DFT results

r²SCAN+rVV10 run on Cr₂F₉Li₇O₂ (#12) finished: maximum atomic magnetic moment μ_max = 2.36 μB, magnetisation μ_0M = 0.00 T, energy gain of the FM state over the most stable alternative spin configuration = -20 meV per magnetic atom
r²SCAN+U run on Cr₃O₈W (#65) (remark: the magnetic order is undecided) finished: maximum atomic magnetic moment μ_max = 2.28 μB, magnetisation μ_0M = 0.76 T, Fermi-level spin polarization magnitude = 100 %, energy gain of the FM state over the most stable alternative spin configuration = 2 meV per magnetic atom